First-principles data

Crystal	Case	Functional	r_W–H (bond cleaved in the reaction) [Å]	Mayer bond order for the tungsten–hydrogen bond that undergoes cleavage in the reaction	F-H bond distance (bond that forms during the reaction) [Å]	MBO of the F–H bond that forms in the reaction
the product complex of the gas-phase abstraction WH2Cp2 + F → WHCp2 + HF	doublet	ωB97X-D3(BJ)	2.54	0.07	0.96	0.89